First-principles data

formula & case & method & remark & result \\
\hline
bare Cu(111) & inhibitor layer of tris(dimethylamino)(methyl)silane (bound by SiMe(NMe2)3 → SiC7H20N3* + ½ H2), 1.48 nm² cell & r²SCAN+rVV10 & this method missed its lab check on layers' densities and losses; the full layer is unfavourable at 200 °C and 100 Pa; this layer may not form & reaction energy per added molecule (from 1.3 to 2 per nm²) -0.09 eV; reaction energy per added molecule (from 2 to 2.7 per nm²) 0.34 eV \\
(0001)-oriented alpha-quartz SiO2 substrate with 9.7 geminal surface hydroxyls per nm² & ordered monolayer of the aminosilane C14H16F17NSi (O-H* + R-SiMe2(NMe2) → O-SiMe2R* + HNMe2, R = 1H,1H,2H,2H-perfluorodecyl) & BEEF-vdW on rev-vdW-DF2 geometries & not checked against measurements; a small difference, which magnifies errors & reaction energy per added molecule (on going from 1.95 to 2.44 per nm², negative if favourable) -0.8 eV; reaction energy per added molecule (on going from 2.44 to 3.25 per nm², negative if favourable) 4.1 eV \\